{"compound": "KNa₂Sb", "space_group": "No. 225", "method": "r2SCAN with spin-orbit coupling", "valence-band-edge valley splitting calculated with r²SCAN [meV]": 0.000}
{"compound": "ReIrGa₂Al₂", "space_group": "No. 22", "method": "r2SCAN with spin-orbit coupling", "valence-band-edge valley splitting calculated with r²SCAN [meV]": 0.000}
{"compound": "Cs₂SnGeCl₆", "space_group": "No. 225", "method": "r2SCAN with spin-orbit coupling", "valence-band-edge valley splitting calculated with r²SCAN [meV]": 0.000}
{"compound": "Cs₄PtAu₂", "space_group": "No. 122", "method": "r2SCAN with spin-orbit coupling", "valence-band-edge valley splitting calculated with r²SCAN [meV]": 13}
{"compound": "Cs4Li2In2Pb7", "space_group": "C2", "method": "r2SCAN with spin-orbit coupling", "valence-band-edge valley splitting calculated with r²SCAN [meV]": 77}
{"compound": "AsSeS", "space_group": "No. 152", "method": "r2SCAN with spin-orbit coupling", "valence-band-edge valley splitting calculated with r²SCAN [meV]": 5}
{"compound": "Ta₂RhIrSn₂", "space_group": "No. 122", "method": "r2SCAN with spin-orbit coupling", "valence-band-edge valley splitting calculated with r²SCAN [meV]": 0.000}
{"compound": "elpasolite Cs₂NaLuCl₆", "space_group": "No. 225", "method": "r2SCAN with spin-orbit coupling", "valence-band-edge valley splitting calculated with r²SCAN [meV]": 0.000}